tetragonal TiAl (P4/mmm, no. 123), L10 structure, in biaxial tension in (001), equal strains in the plane, free along its normal by DFT (r2SCAN) (remark: run without spin, though a magnetic state lies lower at the highest stress) -> length of the most stretched Ti–Ti bond at 0% biaxial strain 2.811 Å, length of the most stretched Ti–Ti bond at 0.8% biaxial strain 2.833 Å, length of the most stretched Ti–Ti bond at 2% biaxial strain 2.867 Å, length of the most stretched Ti–Ti bond at 4% biaxial strain 2.923 Å, length of the most stretched Ti–Ti bond at 6% biaxial strain 2.980 Å